amorphous In-Ga-Zn oxide (In:Ga:Zn = 1:1:4), O atom (bonded to 2 In and 2 Zn; 2.57 Å from the defect) at an O vacancy holding two H (charge 0; as two H on metals; the missing O was bonded to 1 In, 1 Ga and 2 Zn; nearest metals Ga at 1.8 Å, Zn at 2.1 Å, In at 2.4 Å, Zn at 2.6 Å and Ga at 3.3 Å)
functional: LAK on r2SCAN geometries
remark: such values missed their lab check; a learned potential made the glass
¹⁷O quadrupole coupling C_Q (eQV_zz/h): -0.83 MHz

HfZrO<sub>4</sub> (Pc, monoclinic), defect pair of Si at the Hf position and an O monovacancy, polar orthorhombic phase, Hf and Zr in alternate (001) planes, charge -1, spin 1/2, on the O site with 2 Hf and 1 Zr at a mean 2.11 Å, about C1 symmetry, nucleus: O with 2 Zr at 2.07 to 2.12 Å and 1 Hf at 2.13 Å, 2.77 Å from the atom with the most spin
functional: hybrid DFT (HSE06)
¹⁷O isotropic hyperfine coupling constant: -27.2 MHz
uniaxial hyperfine constant b of the oxygen-17 nucleus (A∥ = a + 2b): -2.94 MHz
Voronoi spin population of the atom: 0.031 electrons
s-orbital spin population in the atom's PAW sphere: 0.003 electrons
spin-up minus spin-down p occupation in the atom's PAW sphere: 0.013 electrons